| compound | system | method | remark | ¹⁷O quadrupolar coupling constant C_Q [MHz] | asymmetry parameter η of the electric field gradient tensor |
|---|---|---|---|---|---|
| amorphous InGaZnO4 (cooled at 270 K/ps) | O atom (bonded to 1 Ga and 2 Zn; to 1 Ga and 3 Zn without the defect; 3.72 Å from the defect) at interstitial H (charge -1; as a hydroxyl; nearest metals Zn at 2.1 Å, Ga at 2.3 Å, Ga at 2.5 Å, In at 2.9 Å and In at 3.2 Å) | r2SCAN meta-GGA | such values missed their lab check; a learned potential made the glass; metals trap two of the electrons, and in HSE06 such forms are almost never as stable as charge +1; includes a lasting rearrangement of the glass | 4.62 | 0.47 |